Q: What does r²SCAN give for kesterite Cu2ZnGeS4 [I-4]?
A: The directionally averaged hole effective mass (harmonic mean) is 0.472 m_0, the G_VRH is 37.65 GPa, the Young's modulus E in the Hill approximation is 98.09 GPa, the elastic tensor component C11 is 113.5 GPa and the elastic tensor component C12 is 66.42 GPa.

Q: What does r²SCAN give for KScBi2O6 [R3]?
A: The directionally averaged hole effective mass (harmonic mean) is 1.099 m_0, the G_VRH is 44.58 GPa, the Young's modulus E in the Hill approximation is 117.4 GPa, the elastic tensor component C11 is 198.7 GPa and the elastic tensor component C12 is 105.2 GPa.